Simulation summary

When LiORb [Pnma] is calculated with rev-vdW-DF2, the net magnetization is 0.00 Bohr magnetons per atom.
When Y3Si2 [P4/mbm] is calculated with r2SCAN+rVV10, the average volume per atom is 23.7 A^3/atom.
When CuPd3Sc4 [P4/mmm] is calculated with r2SCAN, the r2SCAN Fermi-surface spread of the superconducting gap Δ_k, including any spin-orbit correction is 375 %, the clean-limit London penetration depth (r2SCAN, with any spin-orbit correction) is 43 nm, the intrinsic coherence length ξ_0 (r²SCAN, SOC-corrected where applicable) is 4900 nm, the r2SCAN λ⟨ω²⟩ with spin-orbit correction where applied is 84 meV², the logarithmic average phonon frequency ω_log in r2SCAN, including any spin-orbit correction is 10.2 meV and the depairing current density J_d of the defect-free crystal is 1.1 MA/cm².
When HfPbS3 [Pnma] (wavelength: 355, thickness: 2000, diameter: 80, bias: 5, gap: HSE06, bands: hse06) is calculated with HSE06, with r2SCAN's spin-orbit correction, the calculated energy gap of the photodiode's absorbing layer is 1.68 eV.